DFT results

With r2SCAN+rVV10, we obtain for rhombohedral CsIClF (R3m, no. 160) a nearest-neighbour I–F distance of 2.10 Å, a nearest-neighbour I–Cl distance of 2.53 Å and a nearest-neighbour Cs–F distance of 3.09 Å. Calculations on tetragonal MoVAlO₆ (P4₂nm, no. 102) with r2SCAN+U yield a nearest-neighbour Al–O distance of 1.87 Å, a nearest-neighbour V–O distance of 1.89 Å and a nearest-neighbour Mo–O distance of 1.91 Å. With r²SCAN, we obtain for tetragonal AlIr₂NbCa (I-4m2, no. 119) a nearest-neighbour Ir–Al distance of 2.56 Å, a nearest-neighbour Nb–Ir distance of 2.56 Å and a nearest-neighbour Ca–Ir distance of 3.21 Å. With r²SCAN, we obtain for Sc2AlSn2 (Immm) a nearest-neighbour Al–Sn distance of 2.76 Å and a nearest-neighbour Sc–Sn distance of 3.01 Å. Calculations on tetragonal MnZn₂SrF₈ (I-4, no. 82) with r2SCAN+U yield a nearest-neighbour Zn–F distance of 1.92 Å, a nearest-neighbour Mn–F distance of 2.24 Å and a nearest-neighbour Sr–F distance of 2.42 Å. Calculations on C12H22Er2O23 (P1) with r2SCAN+rVV10 yield a nearest-neighbour H–O distance of 0.97 Å, a nearest-neighbour H–C distance of 1.09 Å, a nearest-neighbour C–O distance of 1.24 Å and a nearest-neighbour Er–O distance of 2.27 Å. With r2SCAN+rVV10, we obtain for monoclinic SnBa₄TeBr₂ (P2/m, no. 10) a nearest-neighbour Ba–Sn distance of 3.35 Å, a nearest-neighbour Ba–Br distance of 3.45 Å and a nearest-neighbour Ba–Te distance of 3.47 Å. With r2SCAN+rVV10, we obtain for monoclinic AgTlLiBr₃ (P2₁/m, no. 11) a nearest-neighbour Li–Br distance of 2.56 Å, a nearest-neighbour Ag–Br distance of 2.66 Å and a nearest-neighbour Tl–Br distance of 3.20 Å. Calculations on tetragonal In₃Ba₅ (P4/ncc, no. 130) with r²SCAN yield a distance between nearest indium atoms of 2.83 Å and a nearest-neighbour Ba–In distance of 3.67 Å. With r2SCAN+rVV10, we obtain for InOF (Pmmn) a nearest-neighbour In–O distance of 2.11 Å and a nearest-neighbour In–F distance of 2.14 Å. With r²SCAN, we obtain for monoclinic PtY₂LiO₆ (P2₁/c, no. 14) a nearest-neighbour Pt–O distance of 1.97 Å, a nearest-neighbour Li–O distance of 2.02 Å and a nearest-neighbour Y–O distance of 2.25 Å. With r²SCAN, we obtain for triclinic Zn₃Au₆Ca (P1, no. 1) a nearest-neighbour Au–Zn distance of 2.61 Å and a nearest-neighbour Ca–Zn distance of 3.14 Å.